compound & space group & case & method & remark & formation energy [eV] \\
\hline
diniobium carbide & P-3m1, #164 & neutral point defect Va_Nb, in the carbon-rich limit, using a cell of 27 atoms & revPBE & doubtful: it includes the strain energy of another functional's geometry & 3.7 \\
ordered W0.5Mo0.5SSe & Pm, #6 & neutral point defect Mo_W (next to 4 S and 2 Se), 24-atom supercell, referenced to the pure elements & PBE+D3(BJ) & - & -0.3 \\
magnesium metasilicate & C2/m, #12 & neutral point defect Va_Mg, 30-atom supercell, referenced to the pure elements & BLYP & doubtful: it includes the strain energy of another functional's geometry & 7.7 \\
TiPtSe2Te2 & Pm & neutral Ti interstitial, 24-atom cell, from the pure elements & r²SCAN+rVV10 & doubtful: it includes the strain energy of another functional's geometry & -0.8 \\
ordered MoS0.5Se1.5 & P3m1, #156 & neutral point defect S_i, 24-atom supercell, referenced to the pure elements & MACE-MPA-0+D3(BJ) (machine-learned potential) & - & 1.6 \\
WSiC2 & P3m1, #156 & neutral point defect Va_Si, 36-atom supercell, referenced to the pure elements & DFT-PBEsol & - & 4.5 \\
Cd2HgS3 & P3m1 & neutral S vacancy (site 2 of 6), 36-atom cell, from the pure elements & PBE+D3 & doubtful: it includes the strain energy of another functional's geometry & 1.5 \\
hexagonal gallium nitride & - & neutral point defect H_i, N-rich chemical potentials, 36 atoms per supercell, biaxial ε∥ = +1% in (0001) & PBE+D3 & doubtful: it includes the strain energy of another functional's geometry & 3.0 \\
SnMoS2Se2 & P3m1, #156 & neutral point defect Va_Mo (site 2 of 2), 36-atom supercell, referenced to the pure elements & r²SCAN+rVV10 & - & 4.8 \\
ZrCuSiP & P4/nmm, #129 & neutral point defect Va_P, 32-atom supercell, referenced to the pure elements & DFT-r2SCAN & doubtful: it includes the strain energy of another functional's geometry & 2.4 \\
NbWSe2S2 & P3m1, #156 & neutral point defect Va_W, 24-atom supercell, referenced to the pure elements & SevenNet-0 (machine-learned potential) & doubtful: it includes the strain energy of another functional's geometry & 3.4 \\
Co3Zn2O8 & P63mc, #186 & neutral point defect Va_Co, 26-atom supercell, referenced to the pure elements & DFT-r2SCAN & - & 7.2 \\